Simulation summary

1. bulk solid CuCl (space group F-43m), etch reaction CuCl(s) + pyridine(g) → CuCl(py)(g) (py = pyridine): ωB97M-V//r2SCAN+rVV10 (remark: only r2SCAN+rVV10 has a lab check's verdict) overall reaction energy per atom removed 0.46 eV
2. fivefold site of GaF3(01-12), reaction Ga* + 3 F* + HBr(g) → Ga vacancy + GaF2Br(g) + HF(g) at a top Ga atom (originally bonded to 5 F), A = 2.01 nm² per surface cell: HSE06-D3(BJ)//r2SCAN+rVV10 (remark: r2SCAN+rVV10 missed its lab check on which materials etch) overall reaction energy per atom removed 3.60 eV
3. fluorinated rutile SnO2(110) slab with 9.3 surface F per nm², reaction Sn* + 4 F* + PEt3(g) → Sn vacancy + SnF4(PEt3)(g) at a top Sn atom (originally bonded to 5 O and 1 F), A = 1.29 nm² per surface cell: RPBE//r2SCAN+rVV10 (remark: not checked against measurements; sensitive to the slab's thickness) overall reaction energy per atom removed 1.56 eV
4. ZnF2(110) slab, reaction Zn* + 2 F* + 2 NMe3(g) → Zn vacancy + ZnF2(NMe3)2(g) at a top Zn atom (originally bonded to 5 F), A = 1.65 nm² per surface cell: HSE06-D3(BJ)//r2SCAN+rVV10 (remark: not checked against measurements) overall reaction energy per atom removed 1.60 eV
5. CaF2(111) slab, reaction Ca* + 2 F* + 2 CH3OH(g) → Ca vacancy + Ca(OCH3)2(g) + 2 HF(g) at a top Ca atom (originally bonded to 7 F), A = 1.52 nm² per surface cell: HSE06-D3(BJ)//r2SCAN+rVV10 (remark: r2SCAN+rVV10 missed its lab check on which materials etch) overall reaction energy per atom removed 7.72 eV
6. HfF4(100) plus one HfF4 unit, reaction Hf* + 4 F* + 2 SiH4(g) → HfH2F2(g) + 2 SiH3F(g) at the added Hf atom (originally bonded to 6 F), A = 1.52 nm² per surface cell: RPBE//r2SCAN+rVV10 (remark: r2SCAN+rVV10 missed its lab check on which materials etch) overall reaction energy per atom removed 2.10 eV
7. Fe bulk crystal (space group Im-3m), etch reaction Fe(s) + 2 HCl(g) + PMe3(g) → FeCl2(PMe3)(g) + H2(g): RPBE//r2SCAN+rVV10 (remark: only r2SCAN+rVV10 has a lab check's verdict) overall reaction energy per atom removed -0.62 eV
8. fluorinated m-ZrO2(-111) with 18.0 F/nm², reaction Zr* + 4 F* + 3 C2H6(g) → Zr vacancy + ZrF(C2H5)3(g) + 3 HF(g) at a top Zr atom (originally bonded to 6 F; already out on the surface, 6.4 Å from its lattice site), 1.33 nm² supercell with the surface rebuilt: ωB97M-V//r2SCAN+rVV10 (remark: r2SCAN+rVV10 missed its lab check on which materials etch; the last uptake includes an O atom's return to its site; the surface has many rebuilt forms, and lower ones may exist; the surface is metastable, as it has a lower form) overall reaction energy per atom removed 10.05 eV
9. α-PdCl2(110), reaction Pd* + 2 Cl* + N2H4(g) → Pd vacancy + PdCl2(N2H4)(g) at a top Pd atom (originally bonded to 4 Cl), 1.55 nm² cell: RPBE//r2SCAN+rVV10 (remark: not checked against measurements) overall reaction energy per atom removed 0.81 eV
10. AgCl(100) slab, reaction Ag* + Cl* + DME(g) → Ag vacancy + AgCl(DME)(g) (DME = 1,2-dimethoxyethane) at a top Ag atom (originally bonded to 4 Cl), A = 1.81 nm² per surface cell: ωB97M-V//r2SCAN+rVV10 (remark: not checked against measurements; the whole slab distorted, so it may not be the real surface) overall reaction energy per atom removed 2.06 eV
11. α-AlF3(11-20) slab, reaction Al* + 3 F* + 2 Ga(NMe2)3(g) → Al vacancy + AlF(NMe2)2(g) + 2 GaF(NMe2)2(g) at a top Al atom (originally bonded to 5 F), A = 1.39 nm² per surface cell: r2SCAN+rVV10 (remark: this method missed its lab check on which materials etch) overall reaction energy per atom removed 4.82 eV
12. sixfold-coordinated site on ScF3(100), reaction Sc* + 3 F* + 2 H(Me2amd)(g) → Sc vacancy + ScF(Me2amd)2(g) + 2 HF(g) (Me2amd = N,N'-dimethylacetamidinate) at a top Sc atom (originally bonded to 6 F), A = 1.62 nm² per surface cell: RPBE//r2SCAN+rVV10 (remark: r2SCAN+rVV10 missed its lab check on which materials etch; includes a rearrangement of the surface; the vacancy's form may be peculiar to r2SCAN+rVV10) overall reaction energy per atom removed 5.04 eV